Computed values

crystal & symmetry & functional & result \\
\hline
Pb$_{12}$S$_{10}$SeTe & C2/m, No. 12 & PBE & average distance from Se to its 6 nearest neighbors 3.083 Å; average distance from Te to its 6 nearest neighbors 3.167 Å \\
Pb$_{4}$SSeSn$_{2}$Te$_{4}$ & Cm, No. 8 & r2SCAN & average distance from Se to its 6 nearest neighbors 3.143 Å; average distance from S to its 6 nearest neighbors 3.107 Å \\
Pb$_{4}$S$_{4}$SeSn$_{2}$Te & C2, No. 5 & PBEsol & average distance from Se to its 6 nearest neighbors 3.005 Å; average distance from Te to its 6 nearest neighbors 3.106 Å \\